Computed values

r2SCAN run on monoclinic SnPtP (P21/c) finished: real part ε_1 of the complex permittivity for 633 nm light = 20, imaginary permittivity ε″ at 633 nm = 17
r2SCAN run on hexagonal Ir3TaY2 (P63/mmc) finished: average Bader volume per Y atom = 14.3 Å3, average Bader volume per Ta atom = 15.2 Å3, average Bader volume per Ir atom = 22.8 Å3
r2SCAN+rVV10 run on tetragonal Ca4Se3S (P4/mmm) finished: occupation n_4p per Se atom = 5.4, Se 4p-band center vs. VBM (occupied states) = -1.53 eV, occupation n_3p per S atom = 5.4, S 3p-band center vs. VBM (occupied states) = -1.67 eV
r2SCAN+rVV10 run on orthorhombic Sn2InBiTe5 (Cmc21) finished: calculated minimum direct band gap with spin-orbit coupling = 0.64 eV
r2SCAN+rVV10 run on triclinic C16H13BrO (P-1) finished: magnitude of C_Q(Br) = 540 MHz, highest Br NQR frequency = 271 MHz
HSE06 run on monoclinic germanium antimonide (GeSb) (C2/m) finished: calculated minimum direct band gap = 0.60 eV, calculated band gap in the presence of spin-orbit coupling = 0.41 eV, calculated minimum direct band gap with spin-orbit coupling = 0.58 eV
r2SCAN+U run on monoclinic Tc2FeKO8 (C2/m) finished: average Bader volume per K atom = 19.3 Å3, average Bader volume per Fe atom = 8.8 Å3, average Bader volume per Tc atom = 11.8 Å3, average Bader volume per O atom = 17.5 Å3
r2SCAN+rVV10 run on tetragonal Au2La2Sb (P4/mbm) finished: La 5d PDOS at E_F (states/eV/La atom) = 0.60, La 4f PDOS at E_F (states/eV/La atom) = 0.093, Au 5d PDOS at E_F (states/eV/Au atom) = 0.032, Sb 5s PDOS at E_F (states/eV/Sb atom) = 0.043, Sb 5p PDOS at E_F (states/eV/Sb atom) = 0.17
r2SCAN+rVV10 run on monoclinic Sn2CaSrS4 (P2/m) finished: magnitude of C_Q(Ca) = 0.247 MHz, highest Ca NQR frequency = 0.051 MHz
r2SCAN run on Sc2Ru6BC (Fm-3m) finished: ω_p = 3.85 eV, square root of the mean-square Fermi velocity = 2.86 ×10⁵ m/s, ρλ = 11.6 ×10⁻¹⁶ Ω m²
r2SCAN run on orthorhombic SnNbSb (Fddd) finished: N(E_F) with SOC = 0.37 per eV per atom
r2SCAN run on hexagonal ZnNiTi (P-62m) finished: L* (CIELAB colour) = 81, redness (a*) = -2, b* coordinate in CIELAB colour space = 2, CIELAB chroma C* = 3